Simulation summary

oxygen-vacancy–chlorine complex near the interface of o-Hf0.5Zr0.5O2(100) grown on a-Al2O3, 0.0 angstroms inside the Al2O3 (amorphous) from interface 1 | HISS (remark: one site in one model; involves a charge at which the stack's own anions bond to each other; the same calculation in HSE06 missed its lab check) | thermodynamic transition level (+3/+2) with respect to the valence band maximum of orthorhombic Hf0.5Zr0.5O2 1.04 eV
O vacancy with 2 N in place of 2 O beside it near the interface of orthorhombic Hf0.5Zr0.5O2(100) on amorphous SiO2, in o-Hf0.5Zr0.5O2, 0.7 Å away from interface 1 | r²SCAN (remark: one site in one model; a metastable level in HSE06; involves a charge at which two N have bonded as N2 or its anion; includes a wider rearrangement of the stack; its depth differs with its charge; the same calculation in HSE06 missed its lab check) | thermodynamic transition level (+6/+5) with respect to the valence band maximum of orthorhombic Hf0.5Zr0.5O2 0.96 eV